Crystal & System & Functional & Remark & Ga 1s binding energy shift in the initial-state approximation, relative to the Ga mean in the pristine film [eV] & Initial-state Ga 1s core-level binding energy shift relative to the same atom in the defect-free structure [eV] \\
\hline
amorphous In-Ga-Zn oxide (In:Ga:Zn = 1:2:1) & Ga atom (bonded to 4 O; 3.06 Å from the defect) at an O vacancy (charge +2; the missing O was bonded to 1 In, 1 Ga and 1 Zn; nearest metals Zn at 2.4 Å, Ga at 2.8 Å, In at 2.9 Å, Ga at 3.1 Å and Ga at 3.2 Å) & r2SCAN & not checked against measurements; a learned potential made the glass; without the cell's charged background, about 0.2 eV higher per unit of positive charge; with the core hole its sign may differ & -0.12 & 0.06 \\
amorphous GaZnO_x (Ga/Zn = 5/1) & Ga atom (bonded to 5 O; 3.16 Å from the defect) at an O vacancy holding one H (charge -1; as H on metal; the missing O was bonded to 3 Ga; nearest metals Ga at 1.6 Å, Ga at 1.7 Å, Ga at 2.1 Å, Ga at 3.2 Å and Ga at 3.6 Å) & r2SCAN & not checked against measurements; a learned potential made the glass; metals trap two of the electrons; without the cell's charged background, about 0.2 eV higher per unit of positive charge; with the core hole its sign may differ & 0.34 & 0.11 \\
a-InGaZnO (In:Ga:Zn = 1:4:1) & Ga atom (bonded to 4 O; 3.89 Å from the defect) at an O vacancy (charge +2; the missing O was bonded to 2 Ga and 1 Zn; nearest metals Ga at 1.9 Å, Zn at 2.1 Å, Ga at 2.6 Å, Ga at 3.4 Å and Ga at 3.4 Å) & r2SCAN & not checked against measurements; a learned potential made the glass; includes a lasting rearrangement of the glass; without the cell's charged background, about 0.2 eV higher per unit of positive charge; with the core hole its sign may differ & -0.15 & -0.07 \\
amorphous Ga-Zn oxide (Ga:Zn = 2:1) & Ga atom (with a share of the trapped electrons; neighbours O at 1.87, 1.91 and 2.01 Å; nearest metal Ga at 2.43 Å; 1.79 Å from the defect) at an O vacancy (charge 0; the missing O was bonded to 2 Ga and 2 Zn; nearest metals Ga at 1.6 Å, Ga at 1.8 Å, Zn at 2.5 Å, Zn at 2.6 Å and Zn at 2.8 Å) & r2SCAN & not checked against measurements; a learned potential made the glass; with the core hole its sign may differ & 0.29 & 0.24 \\
amorphous InGaO_x (In/Ga = 1/5) & Ga atom (with a share of the trapped electrons; neighbours O at 1.84, 1.91 and 1.97 Å; nearest metal Ga at 2.43 Å; 1.39 Å from the defect) at an O vacancy with one H 2.9 Å away (charge -1; as H on metal; the missing O was bonded to 4 Ga; the metals nearest to the vacant site are Ga at 1.4 Å, Ga at 1.5 Å, Ga at 2.4 Å, Ga at 3.5 Å and Ga at 3.8 Å) & r2SCAN & not checked against measurements; a learned potential made the glass; metals trap two of the electrons, and in HSE06 such forms are almost never as stable as charge +1; without the cell's charged background, about 0.2 eV higher per unit of positive charge; with the core hole its sign may differ & -0.22 & -0.17 \\
amorphous GaZnO_x (Ga/Zn = 1/1) & Ga atom (bonded to 5 O; to 4 O without the defect; 3.21 Å from the defect) at interstitial H (charge -1; as H on metal; nearest metals Ga at 1.5 Å, Zn at 2.8 Å, Zn at 2.9 Å, Ga at 3.1 Å and Ga at 3.2 Å) & r2SCAN & not checked against measurements; a learned potential made the glass; usually not the lowest form at this charge; without the cell's charged background, about 0.2 eV higher per unit of positive charge; with the core hole its sign may differ & -0.65 & -0.37 \\
amorphous Ga-Zn oxide (Ga:Zn = 1:2) & Ga atom (bonded to 5 O; 3.47 Å from the defect) at an O vacancy holding one H (charge +1; as H on metal; the missing O was bonded to 4 Zn; nearest metals Zn at 1.7 Å, Zn at 1.9 Å, Zn at 2.1 Å, Zn at 2.4 Å and Zn at 3.4 Å) & r2SCAN & not checked against measurements; a learned potential made the glass; without the cell's charged background, about 0.2 eV higher per unit of positive charge; with the core hole its sign may differ & 0.12 & -0.06 \\
a-Ga$_2$O$_3$ & Ga atom (bonded to 4 O; to 5 O without the defect; 2.06 Å from the defect) at an O vacancy (charge 0; the missing O was bonded to 4 Ga; nearest metals Ga at 2.0 Å, Ga at 2.1 Å, Ga at 2.3 Å, Ga at 2.3 Å and Ga at 3.1 Å) & r2SCAN & not checked against measurements; a learned potential made the glass; with the core hole its sign may differ & 0.08 & 0.47 \\
a-InGaZnO (In:Ga:Zn = 2:3:1) & Ga atom (bonded to 5 O; 2.82 Å from the defect) at an O vacancy with one H 2.9 Å away (charge -1; as H on metal; the missing O was bonded to 1 In and 2 Ga; the metals nearest to the vacant site are Ga at 1.4 Å, Ga at 1.6 Å, In at 2.2 Å, Ga at 2.8 Å and Ga at 3.5 Å) & r2SCAN & not checked against measurements; a learned potential made the glass; metals trap two of the electrons, and in HSE06 such forms are almost never as stable as charge +1; without the cell's charged background, about 0.2 eV higher per unit of positive charge; with the core hole its sign may differ & -0.14 & -0.16 \\